α-Al2O3 (R-3c), Ca on Al's site next to Ge on Al's site, charge +1, spin 1/2, about C1 symmetry, nucleus: O with 4 Al at 1.84 to 1.98 Å, 2.8 Å from the atom with the most spin
functional: DFT-HSE06
¹⁷O A$_{iso}$: -3.39 MHz
electron–nuclear dipolar coupling constant T for ¹⁷O (A∥ = A$_{iso}$ + 2T): -4.19 MHz
¹⁷O quadrupole coupling constant: 2.21 MHz
quadrupolar asymmetry parameter η$_{Q}$: 0.63
spin-up minus spin-down electron count in the atom's Voronoi cell: 0.022 electrons
s-orbital spin population in the atom's PAW sphere: 0.001 electrons

monoclinic ZrO$_{2}$, Si–C complex (Si$_{\mathrm{Zr}}$–C$_{\mathrm{O}}$), charge -1, spin 1/2, on the O site with 4 Zr at a mean 2.21 Å, about C1 symmetry, nucleus: O with 3 Zr at 2.07 to 2.13 Å, 2.58 Å from the atom with the most spin
functional: r2SCAN on HSE06 geometries
remark: this charge is never the stable one; in a test radical the isotropic part was over 25% off the all-electron value
¹⁷O A$_{iso}$: -30.5 MHz
electron–nuclear dipolar coupling constant T for ¹⁷O (A∥ = A$_{iso}$ + 2T): -11.8 MHz

m-HfO$_{2}$, Ta–N complex (Ta$_{\mathrm{Hf}}$–N$_{\mathrm{O}}$), charge -1, spin 1/2, on the O site with 4 Hf at a mean 2.20 Å, about C1 symmetry, nucleus: O with 2 Hf at 2.03 to 2.12 Å and 1 Ta at 2.09 Å, 2.09 Å from the atom with the most spin
functional: DD-PBE0 on HSE06 geometries
¹⁷O A$_{iso}$: 4.25 MHz
electron–nuclear dipolar coupling constant T for ¹⁷O (A∥ = A$_{iso}$ + 2T): -2.07 MHz
spin-up minus spin-down electron count in the atom's Voronoi cell: 0.029 electrons

Hf1 O4 Zr1 (Pc, No. 7), Sc–C complex (Sc$_{\mathrm{Hf}}$–C$_{\mathrm{O}}$), polar orthorhombic phase, Hf and Zr in alternate (001) planes, charge 0, spin 1/2, on the O site with 2 Hf and 1 Zr at a mean 2.11 Å, about C1 symmetry, nucleus: O with 2 Hf at 2.10 to 2.22 Å and 2 Zr at 2.12 to 2.34 Å, 4.64 Å from the atom with the most spin
functional: PBEsol on HSE06 geometries
remark: this charge is never the stable one
¹⁷O A$_{iso}$: -6.75 MHz
electron–nuclear dipolar coupling constant T for ¹⁷O (A∥ = A$_{iso}$ + 2T): -1.59 MHz
¹⁷O quadrupole coupling constant: -1.30 MHz
spin-up minus spin-down electron count in the atom's Voronoi cell: 0.011 electrons